{"formula": "rhombohedral Cd2Zn5Te7", "sg": "R3m, #160", "case": "neutral missing Te atom (site 2 of 7), supercell size: 42 atoms, reference: pure elements", "xc": "rev-vdW-DF2", "remark": "doubtful: it includes the strain energy of another functional's geometry", "defect formation energy [eV]": 2.8}
{"formula": "hexagonal Ca3SeC3", "sg": "P-6m2, #187", "case": "(11-20) face, t_film = 6.1 Å", "xc": "r2SCAN", "electron affinity [eV]": 2.7}
{"formula": "Ag2AlF5", "case": "thin (010)-oriented layer, slab thickness of about 14 Å, indexed in the ordered cell, F atoms nearest the surface replaced with Cl", "xc": "HSEsol", "ionization energy [eV]": 8.3}
{"formula": "hexagonal ScRh6P4", "sg": "P-6, #174", "case": "Ru-on-Rh substitution (11-fold site), 1 out of 18", "xc": "r2SCAN", "density of states within about 0.4 eV of the Fermi level [states/eV per atom]": 0.447}
{"formula": "Mg3Cd3Se5Te", "sg": "P3m1", "case": "As substituting for Se (site 5 of 5), 1 in 20", "xc": "r2SCAN", "lattice constant a [Å]": 4.340, "lattice constant c [Å]": 21.06, "mean distance from the doped site to its 4 nearest neighbours [Å]": 2.602, "change in volume per atom [%]": 0.159}
{"formula": "HfZr2C3", "sg": "I4/mmm", "case": "(001) surface, 13.9 Å film", "xc": "PBEsol", "surface energy [J/m2]": 1.8}
{"formula": "Ni2AgAl3", "sg": "P4/mmm", "xc": "r²SCAN+rVV10", "density of states within about 0.2 eV of the Fermi level [states/eV per atom]": 0.305}
{"formula": "C15 NbCo2", "case": "Sb-on-Nb substitution, 1 out of 8", "xc": "HSEsol", "density of states within about 0.4 eV of the Fermi level [states/eV per atom]": 0.787}
{"formula": "tetragonal ScFeAl2", "sg": "P4/mmm, #123", "case": "(110) face, t_film = 6.2 Å", "xc": "r2SCAN", "remark": "doubtful", "spin polarisation near the Fermi level [%]": -11.03}
{"formula": "V8GaC4", "sg": "P-1", "case": "neutral V vacancy (site 2 of 4), 26-atom cell", "xc": "HSE06", "density of states within about 0.4 eV of the Fermi level [states/eV per atom]": 0.391}
{"formula": "Ta2Si", "sg": "I4/mcm", "xc": "PBEsol", "lattice constant a [Å]": 6.136, "lattice constant c [Å]": 5.041, "measured": "a = 6.157, c = 5.039 Å (Al2Cu type, tetragonal)"}
{"formula": "hexagonal Pb6SeS5", "sg": "P-62m, #189", "xc": "PBEsol", "bulk modulus [GPa]": 57}
{"formula": "triclinic Cs3CuF6", "sg": "P-1, #2", "case": "Cl-on-F substitution (site 3 of 3), 1 out of 18", "xc": "PBEsol+DMFT", "largest lasting moment of a d shell in the paramagnet [μB]": 1.829, "largest instantaneous moment of a d shell [μB]": 1.869}
{"formula": "orthorhombic Ca2LaIr", "sg": "Pnma, #62", "case": "(010) face, t_film = 9.6 Å", "xc": "HSE06", "remark": "doubtful: it includes the strain energy of another functional's geometry", "surface energy [J/m2]": 0.5}
{"formula": "BaVNiP2", "sg": "I-4m2", "case": "(100) surface, 7.7 Å film", "xc": "PBEsol", "density of states within about 0.2 eV of the Fermi level [states/eV per atom]": 0.468, "spin polarisation near the Fermi level [%]": 47.88, "largest spin moment on one atom [μB]": 1.492}
{"formula": "rhombohedral LuScO2", "sg": "R-3m, #166", "case": "(11-20) face, t_film = 3.5 Å", "xc": "r2SCAN", "surface energy [J/m2]": 1.1}
{"formula": "RaB2SnO6", "sg": "R-3", "case": "P substituting for O, 1 in 18", "xc": "r²SCAN+D3(BJ)", "theoretical widest gap near the Fermi level [eV]": 1.715, "theoretical gap between filled and empty levels [eV]": 1.715}
{"formula": "rhombohedral CuBiS2", "sg": "R-3m, #166", "case": "(11-20) face, t_film = 10.4 Å", "xc": "WC", "electron affinity [eV]": 4.3}
{"formula": "MnGaGe", "sg": "P4/nmm", "case": "Pb substituting for Ga, 1 in 8", "xc": "HISS", "remark": "doubtful", "net spin moment of the cell [μB]": 33.17}
{"formula": "rhombohedral Ca3RuO6", "sg": "R-3, #148", "case": "neutral missing O atom (site 1 of 2), simulation box of 40 atoms", "xc": "TM", "net spin moment of the cell [μB]": 10, "largest spin moment on one atom [μB]": 1.784}
{"formula": "monoclinic InGa3Al2N6", "sg": "C2, #5", "case": "(100) face, t_film = 14.4 Å", "xc": "r²SCAN+D3(BJ)", "remark": "doubtful: it includes the strain energy of another functional's geometry", "surface energy [J/m2]": 2.4}
{"formula": "trigonal CaPdIn", "sg": "P31m, #157", "case": "neutral H in an interstitial position, supercell size: 27 atoms, reference: pure elements", "xc": "LDA", "remark": "doubtful: it includes the strain energy of another functional's geometry", "defect formation energy [eV]": -0.5}
{"formula": "tetragonal IrNi3", "sg": "P4/mmm, #123", "case": "(110) face, t_film = 11.0 Å", "xc": "PET-OMat-S (machine-learned potential)", "surface energy [J/m2]": 2.4}
{"formula": "trigonal Ga3AlAs4", "sg": "P3m1, #156", "case": "(11-20) face, t_film = 8.0 Å", "xc": "PBE0@PBE", "theoretical band gap [eV]": 2.8, "measured": "Ga0.75Al0.25As (alloy, F-43m): band gap = 1.81 eV (film, 300 K, direct, reflectivity)"}
{"formula": "orthorhombic CaBi2O4", "sg": "Fdd2, #43", "xc": "HSE12s", "theoretical smallest direct gap [eV]": 2.220, "hole mass (harmonic mean over directions) [m_e]": 0.578}
{"formula": "orthorhombic lanthanum tantalate", "case": "(110) face, t_film = 7.6 Å", "xc": "HSE06", "mean distance to the nearest neighbour [Å]": 1.977, "distance between the film's outermost nuclei [Å]": 7.042, "shortest distance between two atoms [Å]": 1.817}
{"formula": "tetragonal BaMnRuP2", "sg": "I-4m2, #119", "case": "(100) face, t_film = 5.8 Å", "xc": "PBEsol", "mean distance to the nearest neighbour [Å]": 2.452, "distance between the film's outermost nuclei [Å]": 4.052, "shortest distance between two atoms [Å]": 2.218}
{"formula": "orthorhombic Mn3P", "sg": "Cmcm, #63", "case": "(001) face, t_film = 6.9 Å", "xc": "r²SCAN+rVV10", "remark": "not the ground state", "net moment [μB/atom]": 2.7}
{"formula": "orthorhombic Mo4C3Si", "sg": "Pmm2, #25", "case": "neutral antisite Si on the C sublattice (site 3 of 3), simulation box of 32 atoms", "xc": "r²SCAN+SOC", "density of states within about 0.4 eV of the Fermi level [states/eV per atom]": 0.355}
{"formula": "trigonal Nb3W2Mo4", "sg": "P-3m1, #164", "xc": "r2SCAN", "volume [Å³/atom]": 16}
{"formula": "tetragonal Sr5Se4Te", "sg": "I4/m, #87", "case": "(100) face, t_film = 14.9 Å", "xc": "GAM", "remark": "doubtful: it includes the strain energy of another functional's geometry", "surface energy [J/m2]": 0.4}
{"formula": "rhombohedral GaAl3P3Bi", "sg": "R3m, #160", "xc": "GFN1-xTB (tight binding)", "elastic constant C44 [GPa]": 22.35, "Poisson's ratio (Hill average)": 0.309, "longitudinal speed of sound in a polycrystal [km/s]": 4.903, "transverse speed of sound in a polycrystal [km/s]": 2.579, "elastic Debye temperature [K]": 294.0}